First-principles data

PET-MAD-S 1.6 (machine-learned potential) predicts that PtPdZn4 intermetallic [C2/m] has a volume of 14.1 Å³ per atom. HSE12 predicts that Zr substituting for La in LaTiPO [P4/nmm] (1 in 8) has a density of states within about 0.4 eV of the Fermi level of 0.309 states/eV per atom. DFT (r2SCAN) gives O1 S5 W2 [C2/m] (remark: doubtful: the cell and its end members may not have kept one structure) an energy of mixing from WO3 and WS3 in the P4/nmm structure of 13.70 meV/atom. Experimentally, Al0.40Ga0.60As (alloy, F-43m) has a band gap of 1.92 eV (film, 296 K, band-edge photoluminescence peak energy, composition by AES). RS-DDH gives P_As (site 1 of 5) in gallium aluminum arsenide Ga3Al2As5 [Cm] (1 out of 15) a computed widest gap near the Fermi level of 1.506 eV and a computed gap between filled and empty levels of 1.506 eV. PET-MAD-S 1.6 (machine-learned potential) gives the mercury phosphide HgP2 [P4_32_12] a shear modulus (Hill average) of 26.21 GPa, a Young's modulus (Hill average) of 67.52 GPa, an elastic constant C11 of 78.47 GPa, an elastic constant C12 of 38.21 GPa, an elastic constant C13 of 39.15 GPa and an elastic constant C33 of 89.70 GPa. HISS predicts that a (11-20)-oriented C1 Mo2 N2 Ta1 surface [P-6m2] (film 4.3 angstroms in thickness) has a density of states within about 0.2 eV of the Fermi level of 0.402 states/eV per atom. DFT (PBEsol) predicts that Ba2 La1 O1 Ru1 S5 [I4mm] (remark: not the ground state) has a volume of 23.5 Å³ per atom. hybrid DFT (HSE06) gives V_N^{0} (site 2 of 3) in C3 Cs1 N3 Ni1 S3 [P2_1/c] (supercell of 44 atoms) a mean outward shift of the defect site's first shell of neighbours of -1.126 Å and a largest shift of a host atom of 1.272 Å. rSCAN predicts that Al substituting for Cd in MgCdHg2Te4 [P-42m] (1 in 4) (remark: doubtful: it includes the strain energy of another functional's geometry) has a substitution energy of 0.74 eV. hybrid DFT (HSE06) gives Y5Ge3 [P63/mcm] a density of states within about 0.4 eV of the Fermi level of 0.419 states/eV per atom. DFT (PBEsol) gives Sr_Pd^{0} in SrHfPd2 intermetallic [P4/mmm] (32-atom supercell, elemental reference states) a formation energy of 3.43 eV. DFT (PBEsol) gives the (110) facet of tin platinum germanide SnPtGe [F-43m] (film 6.6 angstroms in thickness) (remark: doubtful) a density of states within about 0.2 eV of the Fermi level of 0.527 states/eV per atom.